Computed values

cubic HfNaNbO₆Sr in F-43m, +1% equibiaxial strain in (001) by SevenNet-0+D3(BJ) (machine-learned potential) => cell volume per atom 13.6 Å3/atom
PbSi4O9 in C2 by r2SCAN => cell volume per atom 11.1 Å3/atom
orthorhombic AsW in Pnma, +2% equibiaxial strain in (001) by HSE06 => cell volume per atom 16.4 Å3/atom
monoclinic Co₄Sb₃SnZr₈ in Cm by PET-OMat-S (machine-learned potential) => cell volume per atom 19.9 Å3/atom